According to DFT-HSE06, an O vacancy with added 2 H near the interface of amorphous SiO2 on amorphous InGaZnO4 (model 2) (0.5 Å into the amorphous SiO2 from interface 2) (remark: one site in one model; the passivant doesn't stay bonded at the defect; includes a wider rearrangement of the stack; this method missed its lab check) has a transition level above valence band of amorphous InGaZnO4 (+4/+2) of 1.66 eV.
At the DFT-HSE06 level, an O vacancy decorated with SH near the interface of amorphous Al2O3 on amorphous InGaZnO4 (0.2 Å into the amorphous InGaZnO4 from interface 1) (remark: one site in one model; a metastable level; the passivant doesn't stay bonded at the defect; this method missed its lab check) shows a transition level above valence band of amorphous InGaZnO4 (+2/+1) of 1.36 eV.